First-principles data

crystal	symmetry	case	method	result
scandium nitride (Sc2N)	R-3m, No. 166	-	GGA-PBEsol	Debye temperature from elastic constants 534.1 K
manganese indium gallium carbide (Mn6InGaC2)	Fm-3m, No. 225	-1% uniaxial strain along [001]	GGA-PBEsol	wavenumber of the lowest-lying optical phonon at the Brillouin zone centre (negative if imaginary) 115.0 cm^-1
CaAgLaGa intermetallic	F-43m, No. 216	-	PBEsol+D3	wavenumber of the lowest-lying optical phonon at the Brillouin zone centre (negative if imaginary) 82.17 cm^-1
SrCaPd2Au8 intermetallic	Imm2, No. 44	-	GGA-PBEsol	ΔHf -0.46 eV/atom
HfZr5Rh4Cu2 intermetallic	I4mm, No. 107	-	PET-MAD-S 1.6 (machine-learned potential)	K0 130 GPa
AlN	Fm-3m	-3% biaxial strain in the (110) plane	SG4	strain energy 34.14 meV per atom; mean in-plane stress (negative in compression) -23.11 GPa
titanium iridium oxide (TiIr3O8)	R-3, No. 148	-	LDA	ΔHf -1.66 eV/atom
potassium cesium phosphide (KCs2P)	Fm-3m, No. 225	-	GGA-PBEsol	wavenumber of the lowest-lying optical phonon at the Brillouin zone centre (negative if imaginary) 57.11 cm^-1; birefringence (ne − no) 0.000